Simulation summary

We ran r2SCAN with HSE06 band edges on a Si substitutional on Al (Si_Al) in magnesium aluminate spinel [Fd3̄m, No. 227] (atoms exchanged with reservoirs of the pure elements) (remark: not checked against measurements) and found that its defect formation energy at mid-gap is 1.26 eV and its q minimizing the formation energy E_f(q) at E_F = E_g/2 above the VBM is 1 e.
When a W substitutional on Sb (W_Sb) in stibnite (antimony trisulfide) (Wyckoff 4c, CN = 5 (S), d_avg = 2.70 Å, μ_i = μ_i(elemental phase)) is calculated with HSE06 (remark: a hybrid suits this metal reservoir poorly; not checked against measurements), the defect formation energy at mid-gap is 0.37 eV, the q minimizing the formation energy E_f(q) at E_F = E_g/2 above the VBM is 1 e, the ΔE_f(q = +3) with the Fermi energy at the VBM is -2.18 eV, the ΔE_f(q = +2) with the Fermi energy at the VBM is -1.45 eV, the ΔE_f(q = +1) with the Fermi energy at the VBM is -0.55 eV and the ΔE_f(q = 0) with the Fermi energy at the VBM is 0.56 eV.